1. FePt [R-3m]: DFT (PBEsol) density of states N(E) averaged over approximately E_F ± 0.2 eV 0.759 states/eV per atom, average Fermi velocity 4.436 10⁵ m/s, degree of spin polarisation around E_F -49.94 %, max. atomic spin moment m_s 2.819 μB [observed: FePt (chemically ordered): ordered moment = 2.8 μB (for Fe, neutron diffraction)]
2. NiVSi [No. 216]: PET-OMat-S (machine-learned potential) ΔH_f -0.4 eV per atom
3. Ge2ZrSnO6 [Amm2]: DFT (PBE) (remark: doubtful: it includes the strain energy of another functional's geometry) ΔH_f -1.7 eV per atom
4. ordered W₀.₅Mo₀.₅N [No. 156]: DFT (PBEsol) density of states N(E) averaged over approximately E_F ± 0.2 eV 0.656 states/eV per atom, average Fermi velocity 3.144 10⁵ m/s